First-principles data

Al occupying Sc sites at the coincidence-lattice interface of Al$_{3}$Sc(111) against N-terminated TiN(111), 1 antisite/0.87 nm², 1:4 surface-cell match, twist angle 0°, strain in TiN of -3.4% and -3.4% | r²SCAN (remark: not checked against measurements; an idealized interface, with no sites tried inside the TiN) | energy change on moving the solute from a substitutional site in bulk Al$_{3}$Sc to the most stable segregation site: -1.22 eV
free pair of neutral manganese and zinc atoms, lowest state found, referenced to the free atoms | scalar-relativistic PBE0 (remark: not checked against measurements) | E$_{int}$ at R = 1.2 Å: 38.30 eV | E$_{int}$ at R = 1.3 Å: 25.63 eV | E$_{int}$ at R = 1.4 Å: 17.21 eV | E$_{int}$ at R = 1.5 Å: 11.76 eV | E$_{int}$ at R = 1.6 Å: 8.060 eV | E$_{int}$ at R = 1.8 Å: 3.878 eV
tetragonal P42/nmc HfO$_{2}$ with Ca substituting 9.38% of the cation sites and charge-compensating vacancies on 4.69% of the O sites, zero stress, one Hf$_{29}$Ca$_{3}$O$_{61}$ special quasirandom structure (SQS) | r²SCAN (remark: the same calculation in r2SCAN+rVV10 missed its lab check; the polar phase is strongly distorted; a more distorted form of the stress-free polar phase is lower; the tetragonal cell is distorted, and is tetragonal only on average; nearer to cubic than to tetragonal) | ΔE relative to the polar Pca2_1 phase: -50.2 meV per formula unit
Zr(NEtMe)4 adsorbed on Si(100)-(2×1), with one OH and one H on each dimer, and every OH on the same side of the row, intact molecule, surface coverage 0.42 nm^-2 | RPBE-D3//r2SCAN+rVV10 (remark: not checked against measurements; at best metastable, as a reacted form is lower in r2SCAN+rVV10) | adsorption energy E$_{ads}$ (negative = exothermic): -0.91 eV
pseudomorphic Ni on clean cubic TaN(100) | GGA-PBEsol (remark: the same calculation in r2SCAN+rVV10 missed its lab check on wetting; depends on the slab's thickness, as the crystal is unstable; a layer relaxed to another structure in this method; includes a change of the substrate itself; a soft, vacancy-free slab, unlike the real crystal; the slab's layers can slide, which moves energies by 0.2 eV) | layer-resolved formation energy per atom, ML 2, relative to unstrained bulk metal: -0.03 eV
AlCl3 on hydroxylated m-ZrO2 (-111) with 2.3 on-top OH, 2.3 bridging OH and 2.3 co-adsorbed H2O molecules per nm², coverage 0.75 × 10¹⁴ cm⁻², molecular state | RPBE-D3//r2SCAN+rVV10 (remark: not checked against measurements; distant slab atoms move, so it may depend on the cell's size; counts from the monomer, though the vapour can be largely dimers; a bond of the surface opens) | adsorption energy E$_{ads}$ (negative = exothermic): -2.68 eV
an isolated pair of neutral Cd and Os atoms, lowest electronic state found, head-on collision, by centre-of-mass energy | scalar-relativistic CCSD(T) (remark: not checked against measurements) | turning-point distance for a collision energy of 300 eV: 0.982 Å
zinc-blende gallium arsenide, Ta$_{Ga}$ center | r2SCAN with HSE06 band edges | E$_{ZPL}$ (electron capture, initial charge +1): 0.82 eV | Franck-Condon shift d$_{FC}$ for capture of an electron by a center of charge +1: 0.12 eV | mean energy of the phonons coupled to electron capture by a center of charge +1: 25 meV | lower bound on the Huang–Rhys factor S for electron capture in charge state +1: 4.6 | configuration-coordinate crossing-point barrier for electron capture by the +1 charge state: 1.04 eV | emission linewidth at 300 K for electron capture by the +1 charge state: 0.19 eV
Mo_n cluster (n = 2) adsorbed on a 1T-phase SnS$_{2}$ monolayer, unreacted with the surface | r2SCAN+rVV10 (remark: this method missed its lab check; rests on an intact structure that is metastable against reacting with the surface; the flat form isn't level) | energy of the heaped or upright form less the flat-lying form: 0.58 eV
gaseous SbF4, name: antimony tetrafluoride | ωB97X-D3(BJ) | net Hirshfeld charge on the Sb atom: 0.85 e | minimum Hirshfeld charge on a single F atom: -0.22 e | maximum F partial atomic charge (Hirshfeld): -0.21 e | spin population (Hirshfeld) of the antimony atom: 0.49 | lowest spin population on an individual fluorine atom from Hirshfeld analysis: 0.04 | highest Hirshfeld spin population among the fluorine atoms: 0.21
zinc (Zn) (P6$_{3}$/mmc) | RPBE | cohesive energy: 0.74 eV/atom [lab value: Zn (phase not stated): cohesive energy 31.4 kcal/mol (latent heat of vaporization)]
amorphous oxide with a metal composition of In:Ga:Zn = 3:1:1, Zn atom (bonded to 5 O; 3.69 Å from the defect) at an O vacancy (charge 0; the missing O was bonded to 2 In and 1 Zn; nearest metals In at 1.7 Å, Zn at 1.8 Å, In at 1.9 Å, In at 3.3 Å and Zn at 3.3 Å) | HSE06 on r2SCAN geometries (remark: such values missed their lab check; a learned potential made the glass; it may ionize in a larger cell; includes a lasting rearrangement of the glass) | ⁶⁷Zn NQCC (C_Q): 12.6 MHz
copper dialuminide (CuAl$_{2}$) (I4/mcm), C_i-H_i defect pair, θ phase, 96-atom host supercell | r²SCAN (remark: not checked against measurements) | binding energy of the lowest-energy configuration found (positive = attractive): 0.152 eV
gas-phase reaction ZrCl2(NH2)2 → ZrCl2(NH2) + NH2 | a collision-limit estimate on r2SCAN-D4//PBE0-D3(BJ) (remark: not checked against measurements) | log10 of an upper bound on the high-pressure rate constant in s⁻¹ at 200 °C: -26.0 | log10 of an upper bound on the high-pressure rate constant in s⁻¹ at 300 °C: -18.4 | log10 of an upper bound on the high-pressure rate constant in s⁻¹ at 400 °C: -13.1
PF* + * → F* + P* on Rh(111), with * a surface site | r2SCAN+rVV10//rev-vdW-DF2 (remark: not checked against measurements; the slab's lower magnetic state isn't used) | reaction energy relative to isolated adsorbed species, without coadsorbate interactions: 0.44 eV
amorphous In$_{2}$O$_{3}$ (a-In$_{2}$O$_{3}$), O atom (bonded to 4 In; 3.43 Å from the defect) at an O vacancy (charge 0; the missing O was bonded to 3 In; nearest metals In at 1.7 Å, In at 2.1 Å, In at 2.3 Å, In at 3.3 Å and In at 4.0 Å) | HSE06 on r2SCAN geometries (remark: such values missed their lab check; a learned potential made the glass; the structure isn't a minimum in HSE06; it may ionize in a larger cell; the sign means little, as η is near 1) | ¹⁷O QCC (C_Q): 1.19 MHz